First-principles data

With r²SCAN, we obtain for the (100) face of Pd$_3$Au$_3$Cu$_2$ [Immm] (5.9 Å slab) a mean nearest-neighbour (NN) spacing of 2.636 Å, an extent of the slab's atomic coordinates along the surface normal of 3.948 Å and a closest atom–atom distance of 2.562 Å.

With HSE, we obtain for the (110) surface of SrPdTe [I41md] (9.4 Å film) a CBM depth below vacuum of 2.94 eV.

With DFT-LDA, we obtain for the Se$_{\mathrm{Sb}}^{0}$ defect (5-fold site) in KSb$_2$Se$_4$ [P-1] (supercell of 28 atoms) a calculated largest spacing between adjacent energy levels near the Fermi level of 0.462 eV and a calculated electronic gap between occupied and empty levels of 0.000 eV.

Calculations on the (110) face of RuPdGa$_2$ [Fm-3m] (10.7 Å slab) with HSE (remark: doubtful: it includes the strain energy of another functional's geometry) yield a γ$_{surf}$ of 1.24 J/m2.

With vdW-DF-C09, we obtain for the (110) face of ordered Cs$_{0.2}$Rb$_{0.8}$Br [I4/mmm] (3.5 Å slab) a CBM depth below vacuum of 0.65 eV.

With GGA-PBEsol, we obtain for B2 ScAl a ν (Hill average) of 0.266.

With r²SCAN, we obtain for ordered Ga$_{0.4}$Al$_{0.6}$P [Cm] an avg. distance from Al to its 4 NNs of 2.366 Å.

With r2SCAN+D3(BJ)-ATM, we obtain for the (001) face of SrPO$_3$F (strontium monofluorophosphate) [P2$_1$/c] (10.3 Å slab) a CBM depth below vacuum of 1.39 eV.

With rev-vdW-DF2, we obtain for the (100) face of CsRbPdSe$_2$ [Imm2] (3.8 Å slab) an ionization energy of 3.39 eV.

With HSE06+D3(BJ), we obtain for Sb substituting for Se (site 3 of 4) in TaSe2 [P-6m2] (1 in 24) a density of states within about 0.4 eV of the Fermi energy of 0.561 states/eV per atom.

Calculations on the V$_{\mathrm{Zn}}^{0}$ defect (site 1 of 8) in ordered ZnS$_{0.375}$Te$_{0.625}$ [Pm] (supercell of 32 atoms) with r²SCAN yield a calculated largest spacing between adjacent energy levels near the Fermi level of 1.439 eV and a calculated electronic gap between occupied and empty levels of 0.000 eV.

Calculations on Hf$_5$Zr$_2$N$_2$ [C2/m] with GGA-PBEsol yield a calculated band gap E$_g$ of 0.00 eV.